formula  symmetry  case  theory  remark  result
c-indium oxide  -  Ga–O defect pair (Ga_In–O_i), charge +1, spin 1/2, on the In site with 6 O at a mean 2.19 Å, about C1 symmetry, nucleus: In with 5 O at 2.07 to 2.20 Å, 2.96 Å from the atom with the most spin  PBEsol on HSE06 geometries  -  indium-115 quadrupole coupling constant eQV_zz/h -132 MHz; local spin population from Voronoi analysis 0.004 electrons
manganese segregated at the Mo(110)∥TiN(001) coincidence interface  -  1 solute per 0.84 nm², 12:10 surface unit cell match, twist angle 26.2°, TiN strain -1.9% and -4.1%  r2SCAN  this method missed its lab check; an idealized interface, with no sites tried inside the TiN; the fracture surfaces are metastable  Rice-Wang change in work of separation per solute atom, solute on the TiN fracture surface (negative if embrittling) 2.16 eV; change in work of separation per unit area, solute on the TiN fracture surface 0.41 J m⁻²
the reaction Al(CH2CHCH2)(C2H5)* → Al(C2H5)* + CH2CHCH2* on Al-terminated NiAl(100)  -  -  r2SCAN+rVV10//rev-vdW-DF2  the same calculation in rev-vdW-DF2 missed its lab check  Ea from the adsorbed reactant 0.28 eV
monoclinic hafnium oxide  P2_1/c, monoclinic  S–Sr defect pair (S_O–Sr_Hf), charge state +2, 3-fold coordinated O site, C1 symmetry  r2SCAN  -  ⟨d(S–O)⟩ over 2 O neighbors of the defect S 1.653 Å; total spin moment m_spin 0 μB
PtSi  Pnma  free-standing 0.95 nm diameter [001] nanowire, 28 atoms per repeat, as Pt14Si14, 300 K, current along the wire  RPBE on rescaled r2SCAN geometries  not checked against measurements; partly reconstructed from the ideal cut  ballistic conductance at -0.2 eV relative to the Fermi level 1.80 G₀; ballistic conductance at -0.1 eV relative to the Fermi level 1.26 G₀; ballistic conductance at +0.1 eV relative to the Fermi level 2.71 G₀; ballistic conductance at +0.2 eV relative to the Fermi level 1.82 G₀
beta-gallium oxide  C2/m, monoclinic  substitutional Nb impurity at the Ga site (Nb_Ga), charge +1, spin 1/2, on the Ga site with 6 O at a mean 2.00 Å, about Cs symmetry, nucleus: O with 2 Ga at 1.88 Å and 1 Nb at 1.97 Å, 1.97 Å from the atom with the most spin  HSE06  -  ¹⁷O HFC principal value Aii (lowest in magnitude) 0.92 MHz; principal component of A(¹⁷O) with the second-largest magnitude 2.65 MHz; ¹⁷O A-tensor eigenvalue of largest magnitude 5.20 MHz; A_iso^core(¹⁷O) -1.94 MHz
amorphous In-Ga-Zn-O (In:Ga:Zn = 4:2:3)  -  O atom (bonded to 3 In and 1 Zn; 3.96 Å from the defect) at an O vacancy (charge +2; the missing O was bonded to 2 In, 1 Ga and 1 Zn; nearest metals In at 2.1 Å, Zn at 2.3 Å, Ga at 2.5 Å, In at 2.7 Å and In at 3.4 Å)  LAK on r2SCAN geometries  such values missed their lab check; a learned potential made the glass  C_Q (e²qQ/h) of ¹⁷O -2.94 MHz
the aqueous cleavage of the Ge-N bond of GeF3-NHGe(OH)3 (a cluster model of the oxidised surface of a nitride of Ge) by HF  -  3 further explicit waters, etchant at 1 mol/L, associative path  PBE0-D3(BJ)/SMD//B3LYP-D4  this method missed its lab check; the change with temperature is unreliable  lg(k/s⁻¹) per bond from Eyring theory at 80 °C and c(etchant) = 1 mol/L 5.2
BN (boron nitride)  F-43m, cubic  H_i at the core of the undissociated screw dislocation, Burgers vector 1/2⟨110⟩, line along ⟨110⟩, lowest-energy core found, one defect per 10.2 Å of dislocation line  r2SCAN  this method missed its lab check in Si  binding energy to the dislocation (positive = attractive) at a Fermi level 1.66 eV above the VBM 2.88 eV; binding energy to the dislocation (positive = attractive) at a Fermi level 3.68 eV above the VBM 4.39 eV
polar o-Hf0.5Zr0.5O2 with 12.5% of the cations replaced by Ti  -  on a (001) polar-phase template at +2% epitaxial strain, in its own energetically favored orientation, one Hf14Zr14Ti4O64 quasirandom configuration  PBEsol  not checked against measurements  total energy difference with respect to the Pca2_1 ferroelectric film -12.2 meV per formula unit
amorphous-state AlOF  -  ligand transfer F* + HCOOH → HCOO* + HF, which hands HCOO to a top Al atom (originally bonded to 4 F and 2 O), periodic surface cell, 1.39 nm² in area  rev-vdW-DF2//r2SCAN+rVV10  not checked against measurements; one site of one small amorphous model; other bonds change too; the product has a lower form; the starting site has a lower form  reaction energy from the separated reactants to the separated products 1.31 eV; desorption energy of the volatile product 1.47 eV
C  Fd-3m  Se on C's site, charge -1, spin 1/2, about Cs symmetry, nucleus: C with 3 C at 1.51 to 1.52 Å and 1 Se at 1.87 Å, 1.87 Å from the atom with the most spin, the higher in isotropic coupling's size of 2 such  HSE06  this charge is never the stable one; probably depends on the cell's size  isotropic HFCC for ¹³C 148 MHz; ¹³C anisotropic hyperfine parameter b (A∥ = a + 2b) 9.09 MHz; local spin population from Voronoi analysis 0.095 electrons; s-projected spin magnetization within the atom's PAW sphere 0.020 electrons; site-projected net spin of p character (PAW sphere) 0.051 electrons
layered hexagonal (held flat) AlN with Be on 25% of the cation sites and Sn on 25% of the cation sites  -  stress-free, one quasi-random Al24Be12Sn12N48 cell  r2SCAN  not checked against measurements  cell length a 3.264 Å; c-axis length 4.617 Å
pristine Ta(110)  -  ordered monolayer of the thiol C12H23F3S (R-SH → RS* + ½ H2, R = 12,12,12-trifluorododecyl), 1-molecule cell, 4.35 molecules/nm²  rev-vdW-DF2  not checked against measurements  grafting energy per molecule from the vapour onto the ungrafted surface (favourable when negative) -3.76 eV; ΔE_rxn per unit area (vs uncoated surface + gas, negative if exothermic) -16.3 eV/nm²; bare-substrate work function 4.98 eV
NiSi2 (nickel disilicide)  Fm-3m, cubic  Y diffusing by the vacancy mechanism, substitutional on the Ni site, paired with V_Ni  optB86b-vdW on r2SCAN geometries  the same calculation in r2SCAN missed its lab check  Q at fixed vacancy concentration 0.53 eV
Al3Ti (titanium trialuminide)  I4/mmm, tetragonal  unsupported (101) film with a thickness of 1.83 nm, made, tI8 D0₂₂ lattice, 21-layer slab cut 0.87 Å above the next Al layer, Al termination top and bottom, at 300 K, current parallel to [010]  PBEsol on rescaled r2SCAN geometries  not checked against measurements  ballistic conductance per unit width 10.0 G₀/nm; conductance per unit cross-section in the ballistic limit 0.424 ×10¹⁵ S/m²; ballistic conductance per area normalized to the bulk value 0.772; conductivity relative to bulk at the same constant relaxation time 0.634
amorphous In-Ga-Zn-O (In:Ga:Zn = 1:2:1)  -  O atom (bonded to 2 In, 1 Ga and 1 Zn; 2.99 Å from the defect) at an O vacancy holding two H (charge 0; as two H on metals; the missing O was bonded to 2 Ga and 1 Zn; nearest metals Zn at 1.7 Å, Ga at 1.9 Å, Ga at 2.1 Å, Ga at 3.1 Å and Zn at 3.3 Å)  r2SCAN  not checked against measurements; a learned potential made the glass; with the core hole its sign may differ  O 1s XPS binding energy shift (initial-state approximation) referenced to the mean of all O sites in the defect-free film 0.12 eV; initial-state O 1s core-level binding energy shift relative to the same atom in the defect-free structure 0.18 eV
Si2H6(a) → SiH3SiH2(a) + H(a) on the Mo(321) surface with a preadsorbed fluorine density of 10.8 atoms/nm²  -  slab area 1.11 × 10⁻¹⁴ cm² per cell  r2SCAN+rVV10//rev-vdW-DF2  the same calculation in rev-vdW-DF2 missed its lab check on clean surfaces' barriers; an adsorbate has partly split; an adsorbed state may be short-lived; it may split as it lands; the saddle is mainly another motion than the bond's breaking; the top lies below the separated reactants or products  Ea from the adsorbed reactant 0.08 eV
rutile-phase TiO2 containing 2 Sc and 1 Mo in place of Ti atoms per 16 formula units  -  lowest-energy configuration found, zero stress, space group Fmm2  r2SCAN+rVV10  not checked against measurements; the rutile cell can't hold a distortion that may lower it; functionals give different space groups  effective number of nearest neighbors around Sc 6; Δr_max(Sc) from the ideal site 0.04 Å; avg. bond distance for Mo 1.889 Å; shortest Mo–ligand distance 1.845 Å; effective number of nearest neighbors around Mo 5.6; Δr_max(Mo) from the ideal site 0.12 Å
RuAl (ruthenium aluminide)  Pm-3m, cubic  F-O complex (off-center substitutional F at the Ru site, interstitial O), CsCl type structure, 108-site supercell, 2.90 Å apart, sharing no host neighbours, F beside 2 Al, O beside 2 Al  r2SCAN  not checked against measurements; may include binding to the vacancy beside F  Eb (positive if bound) 1.175 eV
amorphous In-Ga-Zn oxide (In:Ga:Zn = 2:1:2)  -  Ga atom (bonded to 4 O; 3.57 Å from the defect) at an O vacancy with one H 3.5 Å away (charge -1; as H on metal; the missing O was bonded to 1 In, 1 Ga and 1 Zn; the metals nearest to the vacant site are Zn at 1.7 Å, In at 1.9 Å, In at 2.4 Å, Zn at 3.3 Å and In at 3.4 Å)  LAK on r2SCAN geometries  such values missed their lab check; a learned potential made the glass; it may ionize in a larger cell; metals trap two of the electrons, and in HSE06 such forms are almost never as stable as charge +1  nuclear quadrupole coupling constant C_Q of ⁷¹Ga -6.3 MHz
amorphous Ga-Zn oxide (Ga:Zn = 1:5)  -  O atom (bonded to 1 Ga and 3 Zn; 2.78 Å from the defect) (the lower in coupling of 2 such) at an O vacancy holding one H (charge -1; as H on metal; the missing O was bonded to 2 Ga and 1 Zn; nearest metals Ga at 1.6 Å, Zn at 2.0 Å, Ga at 2.9 Å, Zn at 3.0 Å and Zn at 3.3 Å)  LAK on r2SCAN geometries  such values missed their lab check; a learned potential made the glass; metals trap two of the electrons, and in HSE06 such forms are almost never as stable as charge +1  C_Q (e²qQ/h) of ¹⁷O -3.34 MHz
GaF3 (01-12) facet at its site of sixfold coordination  -  reaction Ga* + 3 F* + 3 Zn(C2H5)2(g) → Ga vacancy + Ga(C2H5)3(g) + 3 ZnF(C2H5)(g) at a top Ga atom (originally bonded to 6 F), periodic surface cell, 2.01 nm² in area  RPBE//r2SCAN+rVV10  r2SCAN+rVV10 missed its lab check on which materials etch  overall reaction energy per atom removed 1.37 eV
amorphous In-Ga-Zn oxide (In:Ga:Zn = 2:1:3)  -  O atom (bonded to 2 Ga and 1 Zn at 1.86 to 1.93 Å), defect-free, quenched sample 4  LAK on r2SCAN geometries  such values missed their lab check; a learned potential made the glass  C_Q (e²qQ/h) of ¹⁷O 5.37 MHz
zincblende SiGe  -  C–H defect pair (C_Si–H_i), an ordered alloy, charge 0, C3v symmetry, local vibrational mode: the 3rd highest of 4, 2-fold degenerate  r2SCAN  -  H→D isotope shift of the defect's harmonic vibrational frequency -26.3 cm⁻¹; ν(H)/ν(D) (harmonic, H → D at the defect) 1.050; Δω_harm (¹²C→¹³C at defect C) -18.5 cm⁻¹
alpha-alumina  -  Y–Y defect pair (Y_Al–Y_Al), charge +2, spin 1, about C1 symmetry, nucleus: O with 3 Al at 1.87 to 2.02 Å, with the most spin  HSE06  -  site-projected net spin of p character (PAW sphere) 0.574 electrons
GaAs (gallium arsenide)  F-43m, cubic  arsenic vacancy at the full screw dislocation, Burgers vector 1/2⟨110⟩, line along ⟨110⟩, core structure: glide set, reconstructed with a double period, one defect per 16.0 Å of line  HSE06 on r2SCAN geometries  the same calculation in r2SCAN missed its lab check in Si  segregation energy from the bulk (charge state +1) to the dislocation core (charge state -1), Fermi level at mid-gap, sign chosen so that positive means attraction 2.08 eV; defect–dislocation interaction energy at defect charge q = +1, with attraction counted as positive 1.78 eV; defect–dislocation interaction energy at defect charge q = -1, with attraction counted as positive 2.31 eV; defect–dislocation interaction energy at defect charge q = -3, with attraction counted as positive 2.32 eV
TiN/Al0.67Sc0.33N/TiN stack in short circuit ((0001)-oriented wurtzite film, Ti-terminated (111) electrodes)  -  8 cation planes thick, ordered alloy with zigzag chains of the rarer cation, rock-salt TiN strained to fit the film, abrupt single-domain model, with 1/3 N removed and 1/3 O added for each outermost cation at its top interface, at the top electrode  r2SCAN+rVV10  this method missed its lab check; the electrode is strained by up to 5.6%; includes any change in the interface's bonding  ΔΦB for electrons (P away from electrode − P toward electrode) -0.37 eV; effective screening length λ_eff -0.015 Å
Co(iPr-dad)2 adsorbed on Co/Si-terminated CoSi(100) precovered with 15.4 Si per nm²  -  1.56 nm² cell, iPr-dad: 1,4-diisopropyl-1,4-diazabutadiene  rev-vdW-DF2  the surface itself rearranges; an adsorbed state may be short-lived; the layer is metastable  net adsorbate charge (Bader partitioning of the electron density) 0.13 e; adsorption-induced work function shift Δφ -0.90 eV; highest harmonic wavenumber of the adsorbate 3099 cm⁻¹
pristine Cu2O(111) after adsorption of 4.8 HCl/nm²  -  reaction HCl(g) → HCl(surface, split or whole), periodic surface cell, 1.24 nm² in area  RPA@PBEsol//r2SCAN+rVV10  not checked against measurements; a rebuilt layer, which a real surface needn't reach  coverage-averaged reaction energy, 0 → this coverage -1.58 eV
BaF2(111)  -  ligand transfer F* + BCl3 → Cl* + BFCl2, which hands Cl to a top Ba atom (originally bonded to 7 F), 1.48 nm² cell  rev-vdW-DF2//r2SCAN+rVV10  r2SCAN+rVV10 missed its lab check on barriers; a lower path may exist; the saddle may be that of another motion  E(TS) − E(adsorbed state) 0.40 eV; transition-state energy relative to the separated reactants -1.00 eV; reverse activation barrier relative to an intermediate 0.10 eV
zero-bias (short-circuit) capacitor with Rh(110) contacts on both faces of a P42/nmc ZrO2(100) layer  -  8 cation planes thick, clamped to the polar phase's lattice, pseudocubic indices, fourfold axis in the plane along the polar phase's long axis, fcc Rh strained to fit the film, abrupt single-domain model, at the wider of its two interfaces  r2SCAN+rVV10  not checked against measurements; the film reconstructed here  distance along the interface normal from the film's last cations to the 1st electrode layer 2.73 Å; rumpling of the electrode's first atomic plane 0.33 Å; area-normalized Bader charge of the adjacent half-electrode 0.14 e/nm²; mean Bader charge on the outermost oxygen atoms of the film -1.20 e; Δz_max of the film's O beyond its outermost cations 1.01 Å